DFT results

| crystal | symmetry | theory | lowest q = 0 optical phonon frequency ν<sub>opt</sub> (minus sign if imaginary) [cm^-1] |
|---|---|---|---|
| rhombohedral AgSn<sub>2</sub>Sb | R-3m | MACE-MPA-0 (machine-learned potential) | 55.92 |
| hexagonal LaCuGe | P-6m2 | DFT-HSE06 | 99.88 |
| SnMg2F6 | P-62m | SevenNet-0 (machine-learned potential) | 84.46 |
| Cu2GaAlO4 | P-3m1 | SevenNet-l3i5 (machine-learned potential) | 61.03 |